Calculated properties

rutile TiO2 with 2 Ti replaced by Sn in a supercell of 8 formula units, SQS, no configurational averaging, zero stress, space group: P1 by DD-PBE0 on r2SCAN+rVV10 geometries (remark: not checked against measurements) => calculated band gap 3.29 eV
cation-codoped polar orthorhombic HfO2 containing Sc (12.5% of cation sites) and Nb (12.5% of cation sites), zero stress, one Hf24Sc4Nb4O64 special quasirandom structure (SQS) by HSE (remark: not checked against measurements) => calculated band gap (counting any defect levels) 4.66 eV
t-phase ZrO2 (P42/nmc) with 12.5% Gd (cation-site basis) and 3.12% compensating O vacancies (O-site basis), ε_xx = ε_yy = -2% referred to the polar phase's (001) plane, this phase's own lowest-energy orientation, one SQS realization, Zr28Gd4O62 by HSE06 on r2SCAN+rVV10 geometries (remark: not checked against measurements; 4f levels left out) => calculated band gap (counting any defect levels) 5.52 eV
tetragonal (P42/nmc) Hf0.5Zr0.5O2 with Er on 6.25% of the cation sites and compensating vacancies on 1.56% of the O sites, clamped to the polar phase's (111) plane at +2% biaxial strain, in its own lowest orientation, one quasi-random Hf15Zr15Er2O63 cell by r²SCAN (remark: not checked against measurements; the tetragonal cell is distorted, and is tetragonal only on average; 4f levels left out) => calculated band gap (counting any defect levels) 4.36 eV
wz-ZnO:Li,B with 8.33% Li and 8.33% B as percentages of all cation sites, zero stress, one Zn40Li4B4O48 special quasirandom structure (SQS) by r²SCAN (remark: the same calculation in HSE06 missed its lab check) => calculated band gap (counting any defect levels) 1.43 eV
(Y, Ta) co-doped SrHfO3 perovskite (1 Y and 1 Ta on Hf sites per 8 f.u.), space group P-1, lowest-energy configuration sampled, fully relaxed at zero pressure by DD-PBE0 on r2SCAN+rVV10 geometries (remark: not checked against measurements) => calculated band gap 5.44 eV
polar orthorhombic (Pca21) HfO2 with Sc on 6.25% of the cation sites and compensating vacancies on 1.56% of the O sites, (001) film at -1% biaxial strain, one quasi-random Hf30Sc2O63 cell by HSE06 on r2SCAN+rVV10 geometries (remark: not checked against measurements) => calculated band gap (counting any defect levels) 5.05 eV
SrTiO3 (perovskite, 8 f.u. cell, 1 Ca in place of Sr), P1 symmetry, relaxed to zero stress by r2SCAN+rVV10 (remark: not checked against measurements) => calculated band gap 2.44 eV
Pca21-phase Hf0.5Zr0.5O2 doped with 6.25% La and 3.12% Si (cation-site basis) and containing 1.56% compensating O vacancies (O-site basis), zero stress, one Zr15Hf14La2SiO63 special quasirandom structure (SQS) by HSE06 on r2SCAN+rVV10 geometries (remark: not checked against measurements) => calculated band gap (counting any defect levels) 5.44 eV
antipolar ZrO2 (orthorhombic, Pbca, No. 61) with cation-site occupancies of 12.5% Gd and 6.25% Ti and a compensating O-site vacancy fraction of 3.12%, zero stress, one Zr26Gd4Ti2O62 special quasirandom structure (SQS) by HSE06 on r2SCAN+rVV10 geometries (remark: not checked against measurements; 4f levels left out) => calculated band gap (counting any defect levels) 4.47 eV
rutile TiO2 supercell (16 formula units) containing 1 oxygen vacancy and 1 Be substituting for Ti, minimum-energy configuration among those examined, symmetry P1, at zero applied stress by HSE06 on r2SCAN+rVV10 geometries (remark: not checked against measurements; the rutile cell is partly reconstructed; the rutile cell can't hold a distortion that may lower it) => calculated band gap 3.60 eV
perovskite CaTiO3 with 2 Hf for Ti in 8 formula units, one quasi-random cell, stress-free, space group P21 by DD-PBE0 on r2SCAN+rVV10 geometries (remark: not checked against measurements) => calculated band gap 4.17 eV